Computed values

AlInTi₄C₂ (P6̄m2, #187) by r²SCAN → interband part of Im ε(ω) at a photon energy of 0.5 eV 24, interband part of Im ε(ω) at a photon energy of 0.75 eV 30, interband part of Im ε(ω) at a photon energy of 1 eV 24, interband part of Im ε(ω) at a photon energy of 1.25 eV 21, interband part of Im ε(ω) at a photon energy of 1.5 eV 19, interband part of Im ε(ω) at a photon energy of 2 eV 20
Sr₄SbP₂ (I4̄2d, #122) by r2SCAN+rVV10 → interband part of Im ε(ω) at a photon energy of 0.5 eV 22, interband part of Im ε(ω) at a photon energy of 0.75 eV 8.8, interband part of Im ε(ω) at a photon energy of 1 eV 7.1, interband part of Im ε(ω) at a photon energy of 1.25 eV 2.8, interband part of Im ε(ω) at a photon energy of 1.5 eV 1.1, interband part of Im ε(ω) at a photon energy of 2 eV 0.19
Al₂ZnPd₈ (C2/m, #12) by r²SCAN → interband part of Im ε(ω) at a photon energy of 0.5 eV 60, interband part of Im ε(ω) at a photon energy of 0.75 eV 33, interband part of Im ε(ω) at a photon energy of 1 eV 30, interband part of Im ε(ω) at a photon energy of 1.25 eV 29, interband part of Im ε(ω) at a photon energy of 1.5 eV 23, interband part of Im ε(ω) at a photon energy of 2 eV 17
PdY₃Si₃ (C2/m, #12) by r²SCAN → interband part of Im ε(ω) at a photon energy of 3 eV 12, interband part of Im ε(ω) at a photon energy of 5 eV 8.8
elemental gallium (P1̄, #2) by r²SCAN → interband part of Im ε(ω) at a photon energy of 3 eV 9.7, interband part of Im ε(ω) at a photon energy of 5 eV 1.8
KI₄ (P1, #1) by r2SCAN+rVV10 → interband part of Im ε(ω) at a photon energy of 0.5 eV 0.72, interband part of Im ε(ω) at a photon energy of 0.75 eV 0.69, interband part of Im ε(ω) at a photon energy of 1 eV 1.0, interband part of Im ε(ω) at a photon energy of 1.25 eV 1.1, interband part of Im ε(ω) at a photon energy of 1.5 eV 1.2, interband part of Im ε(ω) at a photon energy of 2 eV 1.7
Zn₂SrSi₂ (P4/nmm, #129) by r²SCAN → interband part of Im ε(ω) at a photon energy of 3 eV 23, interband part of Im ε(ω) at a photon energy of 5 eV 7.0
Ta₂CAs (P6₃/mmc, #194) by r²SCAN → interband part of Im ε(ω) at a photon energy of 0.5 eV 13, interband part of Im ε(ω) at a photon energy of 0.75 eV 20, interband part of Im ε(ω) at a photon energy of 1 eV 30, interband part of Im ε(ω) at a photon energy of 1.25 eV 36, interband part of Im ε(ω) at a photon energy of 1.5 eV 27, interband part of Im ε(ω) at a photon energy of 2 eV 22